Computed values

Q: What does DFT-r2SCAN give for Sr2AsF [P4/nmm]?
A: The volume is 24.9 Å³ per atom.